Computed values

YPo in Fm-3m, (10-10) surface plane, 6.3-Å-thick slab by DFT-HSE06 => workfunction 3.28 eV